First-principles data

| formula | case | method | remark | result |
|---|---|---|---|---|
| loss of one O atom from adsorbed MoOI2 to the Mo(321) surface, leaving MoI2* and O* | - | r²SCAN+rVV10//rev-vdW-DF2 | the same calculation in rev-vdW-DF2 missed its lab check; a bond is so stretched that an adsorbate may be little more than its pieces; the barrier may be far too high, as the path may not begin at the reactant's lowest pose | transition-state energy relative to the adsorbed reactant 0.65 eV |
| the reaction cyclo[C(CCH)CCCHCH]* → CHCC(C)CHCHC* on Ir(211) | - | optB88-vdW//rev-vdW-DF2 | the same calculation in rev-vdW-DF2 missed its lab check | transition-state energy relative to the adsorbed reactant 0.88 eV |
| dissociation step CF3CO(ad) → CF3(ad) + CO(ad) on Rh(111) precovered with 4.0 × 10¹⁴ CO/cm² | supercell area of 1.01 nm² | rev-vdW-DF2 | this method missed its lab check on clean surfaces' barriers | transition-state energy relative to the adsorbed reactant 1.40 eV; reverse barrier height, Eb,rev, from products at infinite separation on the surface 2.12 eV; ETS(covered) − ETS(clean), both relative to the gas phase 0.09 eV |
| surface reaction SiH(ads) → H(ads) + Si(ads) on Si-terminated t-WSi2(112), t = tetragonal | - | rev-vdW-DF2 | this method missed its lab check | transition-state energy relative to the adsorbed reactant 0.31 eV |
| the reaction CH2CH* → C2H2* + H* on N-terminated ε-TaN(10-11) | - | optB88-vdW//rev-vdW-DF2 | the same calculation in rev-vdW-DF2 missed its lab check; the barrier may be too low, as DFT didn't follow the whole path | transition-state energy relative to the adsorbed reactant 0.33 eV |
| the reaction CH3C(O)CHC(CH2)O* → CH3C(O)CHCCH2* + O* on Al/Sc-terminated Al3Sc(111) | - | r²SCAN+rVV10//rev-vdW-DF2 | the same calculation in rev-vdW-DF2 missed its lab check | transition-state energy relative to the adsorbed reactant 0.44 eV |
| reaction Ru(cymene)(chd)* → Ru(cyclo[CH2CHCHCHCHCH])(cymene)* + H* on Ru(10-11) | chd: 1,3-cyclohexadiene, cymene: p-cymene | RPBE//rev-vdW-DF2 | a lower path, on which other bonds change too, may exist; the reactant is unbound in this method, so this means little | transition-state energy relative to the adsorbed reactant 0.28 eV |
| reaction Al(acac)Cl* → Al(acac)* + Cl* on Al-terminated RuAl(100) | acac: acetylacetonate | rev-vdW-DF2 | this method missed its lab check; the saddle has no imaginary mode on a rigid slab | transition-state energy relative to the adsorbed reactant 0.75 eV |
| CH3CH2CHC(ads) → CH3CHCHC(ads) + H(ads) on TiSi(210) (Si termination, b < c < a setting) | - | rev-vdW-DF2 | this method missed its lab check | transition-state energy relative to the adsorbed reactant 0.37 eV |
| splitting of chemisorbed CH2NCH into adsorbed CHNCH and a hydrogen adatom on Si-terminated MoSi2(112) with the tetragonal structure | - | RPBE//rev-vdW-DF2 | the surface itself rearranges; the barrier may be too low, as DFT didn't follow the whole path | transition-state energy relative to the adsorbed reactant 1.55 eV |
| the reaction MoOBr4* → MoOBr3* + Br* on Si-terminated Mo3Si(110) | - | r²SCAN+rVV10//rev-vdW-DF2 | the same calculation in rev-vdW-DF2 missed its lab check | transition-state energy relative to the adsorbed reactant 0.10 eV; ETS − E(gas-phase reactant) -3.91 eV |
| scission of surface-bound CH3C(CH2)N into surface-bound CH3CN and CH2 on Cu(111) | - | rev-vdW-DF2 | this method missed its lab check | transition-state energy relative to the adsorbed reactant 1.43 eV |
| the reaction CH3CH2CH2CH2* → CH3CH2CH2CH* + H* on Al/Rh-terminated RhAl(110) | - | rev-vdW-DF2 | this method missed its lab check | transition-state energy relative to the adsorbed reactant 0.68 eV |
| AlBr2I_ads → AlBrI_ads + Br_ads on aluminum-terminated Al3Ti(110) | - | r²SCAN+rVV10//rev-vdW-DF2 | the same calculation in rev-vdW-DF2 missed its lab check | transition-state energy relative to the adsorbed reactant 0.10 eV; ETS − E(gas-phase reactant) -2.24 eV |
| surface reaction SiF2I_ads → SiF2_ads + I_ads on NiSi(010) terminated by both Ni and Si atoms (axis convention b < a < c) | - | r²SCAN+rVV10//rev-vdW-DF2 | the same calculation in rev-vdW-DF2 missed its lab check | transition-state energy relative to the adsorbed reactant 0.19 eV |
| loss of one H atom from adsorbed SiHF to the W(110) surface, leaving SiF* and H* | - | r²SCAN+rVV10//rev-vdW-DF2 | the same calculation in rev-vdW-DF2 missed its lab check | transition-state energy relative to the adsorbed reactant 0.02 eV |
| cyclo[CH(SiI2)CHCHCHCH]* ⟶ (Cp)* + SiI2* on CoSi(100) with mixed Co/Si termination | - | optB88-vdW//rev-vdW-DF2 | the same calculation in rev-vdW-DF2 missed its lab check; a bond is so stretched that an adsorbate may be little more than its pieces; the barrier may be far too high, as the path may not begin at the reactant's lowest pose | transition-state energy relative to the adsorbed reactant 0.79 eV |
| SiCl3N(CH3)2 dissociation into N(CH3)2 and SiCl3 on the Ni-terminated (100) surface of δ-Ni2Si (lattice axes b < a < c) | - | rev-vdW-DF2 | this method missed its lab check; DFT didn't follow the whole path | transition-state energy relative to the adsorbed reactant 0.87 eV; ETS − E(gas-phase reactant) -0.57 eV |
| H2O* → OH* + H* on Al/Ir-terminated IrAl(110) | - | RPBE//rev-vdW-DF2 | - | transition-state energy relative to the adsorbed reactant 0.56 eV; ETS − E(gas-phase reactant) 0.32 eV |
| Al(CH3)F2* → Al(CH3)F* + F* on Al/Co-terminated CoAl(110) | - | r²SCAN+rVV10//rev-vdW-DF2 | the same calculation in rev-vdW-DF2 missed its lab check; the slab's lower magnetic state isn't used | transition-state energy relative to the adsorbed reactant 0.49 eV; ETS − E(gas-phase reactant) -1.37 eV |
| reaction Ti(N(CH3)2)4* → Ti(N(CH3)2)3* + N(CH3)2* on Si-terminated C54-TiSi2(111) precovered with 8.8 Si per nm² | supercell area of 1.82 nm² | optB88-vdW//rev-vdW-DF2 | the same calculation in rev-vdW-DF2 missed its lab check on clean surfaces' barriers; the barrier may be far too high, as the path may not begin at the reactant's lowest pose; the search may have missed a lower arrangement of the layer; DFT didn't follow the whole path | transition-state energy relative to the adsorbed reactant 0.77 eV; ETS − E(gas-phase reactant) -1.03 eV |
| the reaction Ti(NH2)Br3* → Ti(NH)Br3* + H* on N/Ti-terminated TiN(100) | - | rev-vdW-DF2 | this method missed its lab check | transition-state energy relative to the adsorbed reactant 1.33 eV |
| CH3NCH2* → CH3NCH* + H* on the Mo/N-terminated β-Mo2N(001) surface | - | r²SCAN+rVV10//rev-vdW-DF2 | the same calculation in rev-vdW-DF2 missed its lab check | transition-state energy relative to the adsorbed reactant 0.39 eV; ETS − E(gas-phase reactant) -2.28 eV |
| reaction HMe-amd* → Me-amd* + H* on Si-terminated MnP-type RhSi(011) (axes b < a < c) | HMe-amd: N,N'-dimethylacetamidine, Me-amd: N,N'-dimethylacetamidinate | optB88-vdW//rev-vdW-DF2 | the same calculation in rev-vdW-DF2 missed its lab check | transition-state energy relative to the adsorbed reactant 0.75 eV; ETS − E(gas-phase reactant) -1.38 eV |
| CH3Cl* → CH3* + Cl* on Co/Si-terminated CoSi2(110) | - | r²SCAN+rVV10//rev-vdW-DF2 | the same calculation in rev-vdW-DF2 missed its lab check | transition-state energy relative to the adsorbed reactant 1.02 eV; ETS − E(gas-phase reactant) 0.40 eV |
| scission of CH3CH2C* into CH3CHC* and H* on the (011) face of PtSi terminated by Si (axes b < a < c) | - | r²SCAN+rVV10//rev-vdW-DF2 | the same calculation in rev-vdW-DF2 missed its lab check; the surface itself rearranges | transition-state energy relative to the adsorbed reactant 0.84 eV |